First-principles data

1. tetragonal WSi2 in I4/mmm: PW91 min. optical phonon freq. at Γ (imag. as negative) 247.7 cm-1